formula & system & theory & nearest-neighbor Cr-S distance (charge state 0) [Å] & Cr displacement from the ideal lattice site, charge state 0 [Å] & nearest-neighbor Cr-S distance (charge state -1) [Å] & Cr displacement from the ideal lattice site, charge state -1 [Å] \\
\hline
2H-MoS2 & Cr-on-Mo substitution & DD-RSH-CAM & 2.35 & 0.01 & 2.35 & 0.11 \\